According to DFT-r2SCAN, tetragonal Mg<sub>4</sub>CuGa [I422, tetragonal] ((100)-plane biaxial strain: -1.5%) has a unit-cell edge length c of 5.096 angstrom, a ρ<sub>calc</sub> of 3.415 g/cm³, an average nearest-neighbor distance of 2.709 angstrom, a minimum distance from Cu to its nearest neighbors of 2.548 angstrom, a largest Cu–ligand distance in the first coordination shell of 2.804 angstrom and an out-of-plane strain normal to (100) of 2.029 %. At the DFT-HSE06 level, rhombohedral ordered Sn<sub>0.5</sub>Ge<sub>2.5</sub>C [R3m, rhombohedral] shows an atomic volume of 18.6 Å³ per atom. According to r2SCAN+D3(BJ), orthorhombic InGaS<sub>3</sub> [Cmc2<sub>1</sub>, orthorhombic] has a frequency of the highest optical mode at Γ in the computed cell of 393.7 cm-1. At the DFT-r2SCAN level, hexagonal BaPd<sub>2</sub>Cu<sub>3</sub> [P6/mmm, hexagonal] shows an atomic volume of 17.7 Å³ per atom. According to DFT-r2SCAN, orthorhombic CdHg<sub>4</sub>S<sub>2</sub>Se<sub>3</sub> [Imm2, orthorhombic] has an atomic volume of 28.0 Å³ per atom. According to MACE-MPA-0+D3(BJ) (machine-learned potential), monoclinic CaNbSbO<sub>6</sub> [Cm, monoclinic] has a bulk modulus of 89 GPa. At the DFT-r2SCAN level, BaZnOPo [P63mc] (remark: doubtful: two programs disagree under PBEsol) shows a static dielectric constant κ of 12.9. At the DFT-r2SCAN level, monoclinic W<sub>2</sub>TaMo<sub>3</sub> [P2/m, monoclinic] shows a resistivity ρ at 300 K of 4.9 μΩ·cm. According to PET-OMat-S (machine-learned potential), Pd2PtAu [P4/mmm] has a formation energy of -0.06 eV/atom. At the PET-OMAD-S (machine-learned potential) level, tetragonal ordered In<sub>0.5</sub>Al<sub>0.5</sub>Ge [P4/mmm, tetragonal] (remark: doubtful: it relaxed to a cell whose proportions differ from the given one's by over 8%) shows an arithmetic mean of the Voigt and Reuss shear moduli of 5.55 GPa, an isotropic Young's modulus in the Voigt–Reuss–Hill (VRH) scheme of 16.16 GPa, an elastic tensor component C<sub>11</sub> of 68.34 GPa, an elastic tensor component C<sub>12</sub> of 61.29 GPa, an elastic tensor component C<sub>13</sub> of 57.98 GPa and an elastic tensor component C<sub>33</sub> of 67.63 GPa. At the TM level, MoNb6Pd [I4/mmm] shows a mean density of states in a window of roughly ±0.2 eV centred on E<sub>F</sub> of 0.768 states/eV per atom. At the DFT-PBEsol level, cubic La<sub>6</sub>Al<sub>2</sub>O [Fm-3m, cubic] shows an atomic volume of 27.1 Å³ per atom.